Calculated properties

* trigonal KMnVF6 (P312), (0001) biaxial strain, ε∥ = -3%, ε⊥ = 0: HSE06 calculated band-gap energy 3.55 eV